Calculated properties

[PET-OMat-S (machine-learned potential)] stannite-type Cu2HgGeS4, substitutional Si impurity at the Cu site (SiCu), 1 of 8 replaced: substitution energy = 2.3 eV
[DFT-r2SCAN] Y3Pd2 [R-3, no. 148], substitutional Sc impurity at the Y site (ScY) (10-fold site), 1 of 18 replaced: substitution energy = 0.1 eV
[r²SCAN+D3(BJ)-ATM] Ir5Rh [Amm2], Pd substituting for Rh, 1 in 6: substitution energy = 0.5 eV
[rVV10] ordered Ta0.5Nb0.5WSe4 [P3m1, no. 156], substitutional Mo impurity at the W site (MoW) (site 2 of 2), 1 of 8 replaced: substitution energy = -0.4 eV
[r²SCAN+SOC] Ti2Rh [I4/mmm, no. 139], substitutional Sr impurity at the Rh site (SrRh), 1 of 9 replaced: substitution energy = 6.3 eV
[SOGGA] CuAu-ordered copper indium sulfide, substitutional Pd impurity at the In site (PdIn), 1 of 8 replaced (remark: doubtful): substitution energy = 1.7 eV
[DFT-HSE06] MgZr2Ir3 [P4/mmm, no. 123], substitutional Ni impurity at the Ir site (NiIr) (next to 6 Ir, 4 Mg and 4 Zr), 1 of 12 replaced: substitution energy = 1.2 eV
[BEEF-vdW] fluorite-type PtSn2 [Fm-3m], Pd substituting for Sn, 1 in 16 (remark: doubtful: it includes the strain energy of another functional's geometry): substitution energy = 0.0 eV
[PET-MAD-S 1.6 (machine-learned potential)] ordered Mg0.5Hg0.5SiP2 [I-4, no. 82], substitutional Ag impurity at the Hg site (AgHg), 1 of 5 replaced: substitution energy = 0.1 eV
[DFT-HSE06] KZnP [P6_3/mmc, no. 194], substitutional Te impurity at the P site (TeP), 1 of 8 replaced: substitution energy = 0.7 eV
[BEEF-vdW] stannite copper zinc germanium sulfide [I-42m, no. 121], substitutional In impurity at the Ge site (InGe), 1 of 5 replaced: substitution energy = -0.3 eV
[DFT-PBEsol] AgIn6Au5Sn3 [P1, no. 1], substitutional Bi impurity at the In site (BiIn) (site 1 of 6), 1 of 12 replaced: substitution energy = 0.5 eV
[r²SCAN+D3(BJ)] ordered In1.5Al0.5Se3 [Cm, no. 8], substitutional Sn impurity at the In site (SnIn) (4-fold site), 1 of 12 replaced (remark: doubtful): substitution energy = 0.7 eV
[r²SCAN+SOC] Ti3Sn [Pm-3m, no. 221], substitutional Be impurity at the Sn site (BeSn), 1 of 8 replaced: substitution energy = 1.5 eV
[optB88-vdW] Ag3PSe4 [P-43n, no. 218], substitutional Si impurity at the P site (SiP), 1 of 4 replaced (remark: doubtful: it includes the strain energy of another functional's geometry): substitution energy = -1.2 eV
[DFT-r2SCAN] Cu2SnTe3 [Cm], Se substituting for Sn, 1 in 5: substitution energy = 1.4 eV
[r²SCAN+D3(BJ)] CuSO3 [C2/m, no. 12], substitutional N impurity at the O site (NO) (2-fold site), 1 of 18 replaced: substitution energy = 3.8 eV
[SevenNet-l3i5 (machine-learned potential)] PtNi3 [P6_3/mmc, no. 194], substitutional Li impurity at the Ni site (LiNi), 1 of 18 replaced: substitution energy = -0.6 eV
[MS-PBEl] Y8Ge5Te [I-4], Ni substituting for Ge (site 1 of 2), 1 in 10 (remark: doubtful: it includes the strain energy of another functional's geometry): substitution energy = 1.7 eV
[DFT-PBEsol] BaSrMnO4 [I4mm], Y substituting for Sr, 1 in 4: substitution energy = -1.6 eV
[DFT (LDA)] AgCu6 [I4/mmm], In substituting for Ag, 1 in 5 (remark: doubtful: it includes the strain energy of another functional's geometry): substitution energy = -0.1 eV
[r²SCAN+rVV10] ordered ZrBr2.5Cl0.5 [Amm2, no. 38], substitutional Nb impurity at the Zr site (NbZr), 1 of 8 replaced (remark: doubtful: it includes the strain energy of another functional's geometry): substitution energy = 2.6 eV
[DFT (LDA)] Ga2S2Te [I4_1md, no. 109], substitutional As impurity at the Te site (AsTe), 1 of 6 replaced (remark: doubtful: it includes the strain energy of another functional's geometry): substitution energy = 1.5 eV
[DFT-r2SCAN] Sc2In3GaN6 [Cm, no. 8], substitutional O impurity at the N site (ON) (site 6 of 6), 1 of 24 replaced: substitution energy = -2.0 eV
[vdW-DF-C09] Sc2ZnVO6 [P1], N substituting for O (site 3 of 6), 1 in 18 (remark: doubtful: it includes the strain energy of another functional's geometry): substitution energy = 3.2 eV
[DFT-PBEsol] chalcopyrite zinc tin arsenide, substitutional Ga impurity at the Zn site (GaZn), 1 of 8 replaced (remark: doubtful): substitution energy = 0.3 eV
[r²SCAN+rVV10] TiSn2PtSe8 [P3m1, no. 156], substitutional Ta impurity at the Sn site (TaSn) (site 1 of 2), 1 of 6 replaced (remark: doubtful): substitution energy = -1.2 eV
[DFT-r2SCAN] CaSb [P-62m, no. 189], substitutional Si impurity at the Sb site (SiSb) (site 2 of 2), 1 of 18 replaced: substitution energy = 1.9 eV
[DFT-PBEsol] MgAl2TiO6 [R3, no. 146], substitutional H impurity at the O site (HO) (site 1 of 2), 1 of 24 replaced: substitution energy = 5.5 eV
[r²SCAN+SOC] CdHg2S2Se [Cmc2_1, no. 36], substitutional Te impurity at the S site (TeS), 1 of 12 replaced (remark: doubtful: it includes the strain energy of another functional's geometry): substitution energy = 0.4 eV
[DFT-r2SCAN] ordered Mg0.125Zn0.875Se0.25Te0.75 [Cm, no. 8], substitutional In impurity at the Zn site (InZn) (site 6 of 7), 1 of 14 replaced: substitution energy = 1.2 eV
[r²SCAN+D3(BJ)-ATM] CdHgZnS3 [Pmm2], Ga substituting for Zn (site 2 of 2), 1 in 4: substitution energy = 1.0 eV